[vdW-DF3-opt2] Nb11Ta [Cmmm, no. 65]: density of electronic states g(E) within roughly 0.4 eV on either side of the Fermi level = 1.410 states/eV per atom
[DFT-LDA] RuRhNi2Cu8 [I4/mmm]: density of electronic states g(E) within roughly 0.4 eV on either side of the Fermi level = 0.919 states/eV per atom, maximum local spin moment = 0.002 μB
[vdW-DF-cx] Mo2Re2S3Te5 [P3m1]: density of electronic states g(E) within roughly 0.4 eV on either side of the Fermi level = 0.486 states/eV per atom, spin polarisation of the electronic states near the Fermi level = 3.55 %, maximum local spin moment = 0.197 μB
[HLE17] WTiSn2Se8 [C2/m, no. 12], +1% biaxial strain in the (001) plane, other dimensions held (remark: doubtful: the average over energy may be far from the value at the Fermi level itself, and can even change the other way): density of electronic states g(E) within roughly 0.4 eV on either side of the Fermi level = 0.515 states/eV per atom
[SCAN] WMo2CrC4 [Cm]: density of electronic states g(E) within roughly 0.4 eV on either side of the Fermi level = 0.241 states/eV per atom
[DFT-LDA] MgIn2AlSn2 [Ibam, no. 72] (remark: doubtful): density of electronic states g(E) within roughly 0.4 eV on either side of the Fermi level = 0.347 states/eV per atom
[rMS-RPBEl] dhcp cobalt metal, no spin: density of electronic states g(E) within roughly 0.4 eV on either side of the Fermi level = 2.084 states/eV per atom
[vdW-DF-cx] SrNiIn [Pnma]: density of electronic states g(E) within roughly 0.4 eV on either side of the Fermi level = 0.691 states/eV per atom
[HSE06 hybrid DFT] WOs3P6Sb2 [Cm, no. 8], on the lattice of WMo3P6Sb2: density of electronic states g(E) within roughly 0.4 eV on either side of the Fermi level = 0.257 states/eV per atom
[DFT-LDA] Hf7AlC2N2 [Pmm2, no. 25]: density of electronic states g(E) within roughly 0.4 eV on either side of the Fermi level = 0.499 states/eV per atom
[TM] alpha-titanium aluminium carbide 312, -2% biaxial strain in the (11-20) plane: density of electronic states g(E) within roughly 0.4 eV on either side of the Fermi level = 0.306 states/eV per atom, E_strained − E_unstrained = 13.32 meV atom⁻¹, ⟨σ∥⟩ (tension positive) = -8.344 GPa
[PBEsol+SOC] vanadium tribromide [C2/m, no. 12], spins alternating (100) planes: density of electronic states g(E) within roughly 0.4 eV on either side of the Fermi level = 0.941 states/eV per atom, maximum local spin moment = 1.863 μB, largest magnitude of the atomic orbital moment μL = 0.100 μB